Calculated properties

Calculations on LaBi2Sb2 (space group #63) with HSE06 yield a DOS near E_F (about ±0.2 eV) of 0.412 states/eV per atom.

Calculations on the (110) surface of Ta3Si (space group I-4) (14.4 Å film) with LDA yield a DOS near E_F (about ±0.2 eV) of 0.787 states/eV per atom.

Calculations on Ti4FeRh(1 0 1) (space group #123) (8.6 Å film) with r2SCAN+rVV10 yield a DOS near E_F (about ±0.2 eV) of 0.787 states/eV per atom.

With r2SCAN+SOC, we obtain for Pd2CuIn (space group #139) a DOS near E_F (about ±0.2 eV) of 0.238 states/eV per atom and an average v_F of 10.63 10⁵ m/s.

Calculations on NbV2W3Mo6(0 1 0) (space group #65) (9.4 Å film) with HSE06 yield a DOS near E_F (about ±0.2 eV) of 0.665 states/eV per atom.

With r2SCAN+rVV10, we obtain for Ni7GaP2(1 0 0) (space group #139) (3.6 Å film) a DOS near E_F (about ±0.2 eV) of 0.852 states/eV per atom.

Calculations on TaAsTe(1 0 0) (space group #71) (3.6 Å film) with MGGAC yield a DOS near E_F (about ±0.2 eV) of 0.697 states/eV per atom.

With PBEsol, we obtain for Y2BiTe(11-20) (space group #166) (4.4 Å film) (remark: doubtful) a DOS near E_F (about ±0.2 eV) of 0.722 states/eV per atom.

With PBEsol, we obtain for a (010) surface slab of Ti2Al (about 9 Å thick) a DOS near E_F (about ±0.2 eV) of 1.256 states/eV per atom.

With r2SCAN+rVV10, we obtain for YbNi2P2(1 0 0) (space group #139) (5.8 Å film) a DOS near E_F (about ±0.2 eV) of 1.378 states/eV per atom.

With HSE06, we obtain for InSn(11-20) (space group #187) (19.4 Å film) (remark: doubtful) a DOS near E_F (about ±0.2 eV) of 0.509 states/eV per atom.

Calculations on IrRhCoAl3(1 1 0) (space group #99) (4.2 Å film) with r2SCAN+rVV10 (remark: doubtful) yield a DOS near E_F (about ±0.2 eV) of 0.531 states/eV per atom.

Calculations on SrPdNiAl5(0 1 0) (space group #44) (10.8 Å film) with r2SCAN+rVV10 yield a DOS near E_F (about ±0.2 eV) of 0.498 states/eV per atom.

With PBEsol, we obtain for V4MoPt5(1 1 0) (space group #123) (3.8 Å film) a DOS near E_F (about ±0.2 eV) of 1.166 states/eV per atom.

Calculations on NbPtSi(0 1 0) (space group #62) (3.8 Å film) with r2SCAN yield a DOS near E_F (about ±0.2 eV) of 0.666 states/eV per atom.

With WC, we obtain for WCr8(1 1 0) (space group #139) (18.2 Å film) a DOS near E_F (about ±0.2 eV) of 0.846 states/eV per atom.

Calculations on TiCo3Al2(0 1 0) (space group #65) (18.3 Å film) with BEEF-vdW yield a DOS near E_F (about ±0.2 eV) of 0.579 states/eV per atom, a spin polarization near E_F of 28.02 % and a highest spin moment of any atom of 0.493 Bohr magnetons.

With r2SCAN+SOC, we obtain for Ti5Sb (space group Cmmm) a DOS near E_F (about ±0.2 eV) of 1.073 states/eV per atom.

Calculations on Co3Ni2 (space group #166) with GAM yield a DOS near E_F (about ±0.2 eV) of 1.135 states/eV per atom, a spin polarization near E_F of -76.26 % and a highest spin moment of any atom of 1.811 Bohr magnetons.

Calculations on Y3CuAl3Ge2(10-10) (space group #189) (12.0 Å film) with PBEsol yield a DOS near E_F (about ±0.2 eV) of 0.468 states/eV per atom.

Calculations on the (110) surface of NiAs-type IrSn (space group P63/mmc) (10.4 Å film) with r2SCAN+rVV10 yield a DOS near E_F (about ±0.2 eV) of 0.375 states/eV per atom.

With PBEsol, we obtain for Y4Zn3Sn (space group #166) a DOS near E_F (about ±0.2 eV) of 0.759 states/eV per atom, a shear modulus (VRH average) of 35.59 GPa, a Young's modulus E in the Hill approximation of 90.89 GPa, a C11 of 128.0 GPa, a C12 of 46.46 GPa and a C13 of 33.60 GPa.

With TM, we obtain for a sheet of NbSn2S4Se2 (space group C2/m) (1 layer) a DOS near E_F (about ±0.2 eV) of 0.240 states/eV per atom.

With PBEsol, we obtain for the (100) surface of Ca2Ir2In (space group P4/mbm) (6.9 Å film) a DOS near E_F (about ±0.2 eV) of 0.699 states/eV per atom.